First-principles data

When the (10-10) surface of WTi$_{2}$O$_{6}$ (space group P-31m) (4.3 Å thin film) is calculated with PBEsol+DMFT, the maximum PM-phase persistent d-shell moment is 0.424 μ_B, the largest instantaneous d-shell magnetic moment is 1.306 μ_B and the mass enhancement factor is 1.652.
When a neutral missing C atom (site 2 of 2) in Ti$_{4}$C$_{3}$O (space group Cmmm) (32-atom supercell) is calculated with PBEsol+DMFT, the maximum PM-phase persistent d-shell moment is 0.086 μ_B and the largest instantaneous d-shell magnetic moment is 1.513 μ_B.
We ran PBEsol+DMFT on Mn substituting for Cd (site 1 of 3) in MgCd5Te6 (space group R3) (1 in 10) and found that its maximum PM-phase persistent d-shell moment is 4.825 μ_B and its largest instantaneous d-shell magnetic moment is 4.843 μ_B.
We ran PBEsol+DMFT on a substitutional P impurity at the Se site (next to 2 Hf and 1 V) in Hf$_{2}$ZrV$_{2}$Se$_{10}$ (space group C2/m) (5% P-doped) and found that its maximum PM-phase persistent d-shell moment is 1.246 μ_B and its largest instantaneous d-shell magnetic moment is 2.073 μ_B.
We ran PBEsol+DMFT on Co2PtTe4 (space group Fd-3m) and found that its maximum PM-phase persistent d-shell moment is 0.073 μ_B and its largest instantaneous d-shell magnetic moment is 1.335 μ_B.
We ran PBEsol+DMFT on CoNiAgSb$_{4}$ (space group C2/m) and found that its maximum PM-phase persistent d-shell moment is 0.176 μ_B, its largest instantaneous d-shell magnetic moment is 1.354 μ_B and its mass enhancement factor is 1.201.
We ran PBEsol+DMFT on neutral O in an interstitial position in Hf$_{3}$V$_{2}$Se$_{9}$Te (space group P3m1) (45-atom supercell) and found that its maximum PM-phase persistent d-shell moment is 1.887 μ_B and its largest instantaneous d-shell magnetic moment is 2.477 μ_B.
When Fe$_{5}$CoAl$_{6}$ (space group Cmmm) is calculated with PBEsol+DMFT, the maximum PM-phase persistent d-shell moment is 1.111 μ_B, the largest instantaneous d-shell magnetic moment is 1.938 μ_B and the mass enhancement factor is 2.105.
We ran PBEsol+DMFT on MnFe$_{2}$ZnN (space group P4/mmm) and found that its maximum PM-phase persistent d-shell moment is 2.988 μ_B and its largest instantaneous d-shell magnetic moment is 3.276 μ_B.
We ran PBEsol+DMFT on NiSiP$_{2}$ (space group P3m1) and found that its maximum PM-phase persistent d-shell moment is 0.069 μ_B and its largest instantaneous d-shell magnetic moment is 1.012 μ_B.
When Fe substituting for V in V2GaC (space group P63/mmc) (6.25% Fe) is calculated with PBEsol+DMFT, the maximum PM-phase persistent d-shell moment is 0.749 μ_B and the largest instantaneous d-shell magnetic moment is 1.932 μ_B.
When A15 V$_{3}$Ir is calculated with PBEsol+DMFT, the maximum PM-phase persistent d-shell moment is 0.138 μ_B and the largest instantaneous d-shell magnetic moment is 1.850 μ_B.
We ran PBEsol+DMFT on a film with its surfaces parallel to the (11-20) planes of VTlF$_{2}$ (film thickness ~10 Å, plane indexed on the ordered lattice, Al replacing the outermost Tl atoms) and found that its maximum PM-phase persistent d-shell moment is 2.986 μ_B and its largest instantaneous d-shell magnetic moment is 3.016 μ_B.
When F substituting for O in anti-CdI2-type Ti2O (space group P-3m1) (1 in 9) is calculated with PBEsol+DMFT, the maximum PM-phase persistent d-shell moment is 0.083 μ_B and the largest instantaneous d-shell magnetic moment is 1.595 μ_B.
We ran PBEsol+DMFT on CsMnF$_{4}$ (space group P4/n) and found that its maximum PM-phase persistent d-shell moment is 3.925 μ_B and its largest instantaneous d-shell magnetic moment is 3.977 μ_B.
When the (001) surface of Fe$_{3}$Co$_{2}$ (space group I4/mmm) (21.1 Å thin film) is calculated with PBEsol+DMFT, the maximum PM-phase persistent d-shell moment is 2.753 μ_B and the largest instantaneous d-shell magnetic moment is 2.898 μ_B.
We ran PBEsol+DMFT on the (11-20) surface of FeCoPtNi (space group R3m) (3.9 Å thin film) and found that its maximum PM-phase persistent d-shell moment is 2.795 μ_B and its largest instantaneous d-shell magnetic moment is 2.946 μ_B.
We ran PBEsol+DMFT on CaCuPtO$_{4}$ (space group Imma) and found that its maximum PM-phase persistent d-shell moment is 0.927 μ_B and its largest instantaneous d-shell magnetic moment is 0.973 μ_B.
We ran PBEsol+DMFT on Sc$_{2}$CrIr$_{5}$B$_{2}$ (space group P4/mbm) and found that its maximum PM-phase persistent d-shell moment is 3.173 μ_B and its largest instantaneous d-shell magnetic moment is 3.461 μ_B.
When a substitutional As impurity at the Si site in Nb$_{4}$SiC$_{2}$P (space group P-6m2) (site fraction 1/4) is calculated with PBEsol+DMFT, the maximum PM-phase persistent d-shell moment is 0.060 μ_B and the largest instantaneous d-shell magnetic moment is 1.688 μ_B.
When a neutral missing Y atom in YNi$_{4}$As$_{2}$ (space group P4$_{2}$/mnm) (28-atom supercell) is calculated with PBEsol+DMFT, the maximum PM-phase persistent d-shell moment is 0.117 μ_B and the largest instantaneous d-shell magnetic moment is 1.014 μ_B.
We ran PBEsol+DMFT on Ga substituting for Zn in Co3ZnC (space group R-3m) (1 in 7) and found that its maximum PM-phase persistent d-shell moment is 0.407 μ_B and its largest instantaneous d-shell magnetic moment is 1.456 μ_B.
We ran PBEsol+DMFT on MgCoNi$_{2}$N (space group P4/mmm) and found that its maximum PM-phase persistent d-shell moment is 0.842 μ_B, its largest instantaneous d-shell magnetic moment is 1.529 μ_B and its mass enhancement factor is 2.563.
We ran PBEsol+DMFT on a film with its surfaces parallel to the (001) planes of MnAl$_{2}$Ge (film thickness ~8 Å, plane indexed on the ordered lattice, Tl replacing the outermost Al atoms) and found that its maximum PM-phase persistent d-shell moment is 2.496 μ_B and its largest instantaneous d-shell magnetic moment is 2.885 μ_B.